PBE gives cubic InP in F-43m, No. 216 a calculated Eg (direct) of 0.823 eV. Experiment gives it a band gap of 1.35 eV (300 K).
r2SCAN+D3(BJ) gives BiSbSTe2 in R3m, No. 160 a hole effective mass mh* harmonically averaged over directions of 0.135 m_e.